Formula & Symmetry & System & Method & Remark & Result \\
\hline
ordered Ge$_{0.25}$Si$_{0.75}$ & P$\bar{4}$m2 & Co$_{\mathrm{Si}}$ (site 3 of 4), 1 in every 24 substituted & r2SCAN+rVV10 & - & cell spin magnetic moment 1 μ_B; largest atomic spin magnetic moment 0.955 μ_B \\
HfV$_2$O$_6$(110) surface & C2/m & t$_{film}$ = 12.9 Å & AM05 & doubtful: it includes the strain energy of another functional's geometry & specific surface energy 0.85 J/m^2 \\
Sc$_4$Si$_2$C & Fmmm & - & r2SCAN & - & density of electronic states g(E) within roughly 0.4 eV on either side of the Fermi level 0.236 states/eV per atom \\
Ba3HfTi2O9 & P-3m1 & - & DD-r2SCANH & - & computed maximum gap around the Fermi energy 4.171 eV; computed electronic gap between occupied and empty levels 4.171 eV \\
Cr$_3$GeC & Cmcm & Ga$_{\mathrm{Ge}}$, 1 in every 6 substituted & r2SCAN & doubtful: the cell isn't fully relaxed & density of electronic states g(E) within roughly 0.4 eV on either side of the Fermi level 0.581 states/eV per atom; spin polarization near the Fermi level 7.13 %; cell spin magnetic moment 17.68 μ_B; largest atomic spin magnetic moment 2.103 μ_B \\
BaZrSiO$_5$ & C2/c & neutral H$_{\mathrm{i}}$, cell size N$_{atoms}$ = 32 & TM & - & computed maximum gap around the Fermi energy 2.127 eV; computed electronic gap between occupied and empty levels 2.127 eV \\
Sr$_3$Ga$_2$P$_4$ & C2/c & - & HSE06 & - & formation energy -0.98 eV atom⁻¹ \\
Pd$_2$AuGa$_2$ & P4/mbm & Cu$_{\mathrm{Au}}$, 1 in every 6 substituted & PBEsol & - & substitutional energy 0.42 eV \\